[Sn(SO₄)(OH)(H₂O)₂]- in aqueous media, seesaw, singlet, ligand bound by 1 sulfuryl O; ligand, in any protonation state: sulfate by B3LYP-D4/C-PCM with 12 explicit outer waters → mean Sn–ligand bond length via the sulfuryl O donors 2.256 Å, average tin–hydroxide bond distance 2.107 Å, d_avg(Sn–OH₂) 2.558 Å, number of H-bonds donated to outer-shell waters 3, number of hydrogen bonds accepted from outer-sphere water molecules 8